cubic Cu [Fm-3m, #225], interstitial-substitutional N-P pair (P on the Cu site), cell with 108 lattice sites, defect–defect distance 4.02 Å, 1 bridging host atom, N 6-fold coordinated to Cu / r2SCAN / off-center displacement of P 0.04 angstrom
cubic Al [Fm-3m, #225], interstitial-substitutional O-P pair (P on the Al site), supercell of 108 sites, pair distance 3.18 Å, 2 shared host neighbours, O with 4 neighbouring Al / r2SCAN / off-center displacement of P 0.33 angstrom